Formula  Case  Method  Remark  Result
PhEt adsorbed on Mo(110) precovered with 8.0 O per nm²  1.12 nm² cell, PhEt: ethylbenzene  r2SCAN+rVV10//rev-vdW-DF2  the same calculation in rev-vdW-DF2 missed its lab check on clean surfaces; the layer rearranges into a higher form than its reference, and a lower one may exist  surface binding energy of the adsorbate, E_b (negative if bound) -2.41 eV; change in adsorbate binding energy from the clean surface (positive = weakened, negative = strengthened) 0.54 eV
clean Ru(0001)  HfCl4 adsorbed on a full inhibitor layer of benzenethiol (bound by PhSH → C6H5* + S* + ½ H2; 1.9 per nm²), less one molecule per cell,, 1.57 nm² cell, gas at 10 Pa  transition-state theory on r2SCAN+rVV10  not checked against measurements; with estimated vibrations  lg θ_eq for molecular adsorption at 250 °C, with no reactions considered 0.0